1. Ti-alloyed polar Pca2₁ Hf0.5Zr0.5O2 with Ti on 6.25% of cation sites, clamped to the polar phase's (001) plane at +3% biaxial strain, in its own lowest orientation, one quasi-random Hf15Zr15Ti2O64 cell: r2SCAN+rVV10 Bader charge of Ti (average) 2.36 e, Bader charge of Hf (average) 2.73 e, Bader charge of Zr (average) 2.69 e, Bader charge of O (average) -1.35 e
2. Ti-alloyed polar Pca2₁ HfO2 with Ti on 6.25% of cation sites, clamped to the polar phase's (001) plane at -3% biaxial strain, in its own lowest orientation, one quasi-random Hf30Ti2O64 cell: r2SCAN+rVV10 Bader charge of Ti (average) 2.36 e, Bader charge of Hf (average) 2.73 e, Bader charge of O (average) -1.35 e